Computed values

We ran r2SCAN on Pb2FeNbO6 [P4/mmm] (+1.6% biaxial strain in the (001) plane) and found that its net magnetization is 0.49 μB/atom. When Be4ReGa [F-43m, no. 216] is calculated with MACE-MPA-0 (machine-learned potential) (remark: without LO-TO splitting), the highest phonon wavenumber at q = 0 (without LO–TO splitting) is 636 cm-1.